Simulation summary

Within HISS+SOC, a sulfur-for-selenium substitution (site 4 of 10) in Nb3Se5 (space group #1) (1 in 30) is found to have a calculated electronic gap between occupied and empty levels of 0.000 eV. Within CAM-B3LYP, an antimony-for-tungsten substitution in WNiO4 (space group #13) (1 in 4) (remark: not the ground state) is found to have a calculated electronic gap between occupied and empty levels of 4.445 eV, a total magnetic moment per cell of 7 Bohr magnetons and a maximum local spin moment of 1.754 Bohr magnetons. Pb substituting for In in InAl5As3Sb3 (space group P3m1) (1 in 4) was studied in PBEsol (remark: doubtful: the moment doesn't fit the electron count, so bands are partly filled on this k-mesh), where its calculated electronic gap between occupied and empty levels equals 0.000 eV. Within PBEsol, ordered In0.125Ga0.875As (space group #6) is found to have a calculated electronic gap between occupied and empty levels of 0.155 eV. The neutral cobalt vacancy (11-fold site) in Co12Hf2Si7 (space group #174) (42-atom cell) was studied in r2SCAN (remark: doubtful: the moment doesn't fit the electron count, so bands are partly filled on this k-mesh), where its calculated electronic gap between occupied and empty levels equals 0.000 eV. VRbOBr4 (space group #5) was studied in HSE06+D3(BJ), where its calculated electronic gap between occupied and empty levels equals 1.945 eV. A neutral Ba vacancy (site 2 of 2) in Ba3Ru2NiO9 (space group P-3m1) (30-atom cell) was studied in r2SCAN-L (remark: not the ground state), where its calculated electronic gap between occupied and empty levels equals 0.000 eV. A neutral Sn vacancy in CaCu3Sn4O12 (space group Im-3) (40-atom cell) was studied in DD-r2SCANH, where its calculated electronic gap between occupied and empty levels equals 0.000 eV, its total magnetic moment per cell equals 2 Bohr magnetons and its maximum local spin moment equals 0.383 Bohr magnetons. A neutral Sb vacancy (next to 1 Al and 3 Ga) in InGa3AlSb5 (space group P1) (30-atom cell) was studied in HSE06, where its calculated electronic gap between occupied and empty levels equals 0.000 eV. Within DD-r2SCANH, a sulfur-for-chlorine substitution (site 1 of 2) in Li6NCl3 (space group #164) (1 in 12) is found to have a calculated electronic gap between occupied and empty levels of 0.000 eV. Within r2SCAN+D3(BJ), Si substituting for B (site 2 of 2) in AlB2P3 (space group P63mc) (1 in 16) is found to have a calculated electronic gap between occupied and empty levels of 0.000 eV. Within DSH, a germanium-for-boron substitution (site 2 of 2) in LuCa4B3O10 (space group #8) (1 in 6) is found to have a calculated electronic gap between occupied and empty levels of 3.599 eV, a total magnetic moment per cell of 1 Bohr magnetons and a maximum local spin moment of 0.131 Bohr magnetons. Sc substituting for Nb (site 1 of 2) in BiNbO4 (space group P-1) (1 in 4) was studied in HSE03, where its calculated electronic gap between occupied and empty levels equals 1.685 eV. Within optB88-vdW, HfSnSe3 (space group #2) is found to have a calculated electronic gap between occupied and empty levels of 0.075 eV. Within LDA, the neutral hydrogen vacancy (site 1 of 2) in CuKH2 (space group #12) (32-atom cell) is found to have a calculated electronic gap between occupied and empty levels of 0.000 eV. kesterite-type SnZnCu2Se4 was studied in LAK, where its calculated electronic gap between occupied and empty levels equals 0.375 eV.